DFT results

CdCu2Zr (No. 225), at the r2SCAN equilibrium geometry by LAK + Boltzmann transport with a constant mean free path (remark: the same calculation in r2SCAN missed its lab check) -> Hall carrier density at 295 K from the absolute value of the average Hall coefficient 1.61 ×10²² cm⁻³, Hall mobility at 295 K divided by the mean free path in nm 2.40 cm2/V·s
AlB2Ir5Mg2 (No. 127), at the r2SCAN equilibrium geometry by HSE06 + Boltzmann transport with a constant mean free path (remark: the same calculation in r2SCAN missed its lab check; so anisotropic that a polycrystal's value can lie far from the mean) -> Hall carrier density at 295 K from the absolute value of the average Hall coefficient 2.42 ×10²² cm⁻³, Hall mobility at 295 K divided by the mean free path in nm 1.48 cm2/V·s
Ir2P (Fm-3m), r2SCAN structure by LAK + Boltzmann transport with a constant mean free path (remark: the same calculation in r2SCAN missed its lab check; the lattice has imaginary phonons at 295 K in one or more functionals) -> Hall carrier density at 295 K from the absolute value of the average Hall coefficient 2.79 ×10²² cm⁻³, Hall mobility at 295 K divided by the mean free path in nm 2.44 cm2/V·s
Al5W (No. 182), at the r2SCAN equilibrium geometry by HSE06 + Boltzmann transport with a constant mean free path (remark: the same calculation in r2SCAN missed its lab check) -> Hall carrier density at 295 K from the absolute value of the average Hall coefficient 1.92 ×10²² cm⁻³, Hall mobility at 295 K divided by the mean free path in nm 1.28 cm2/V·s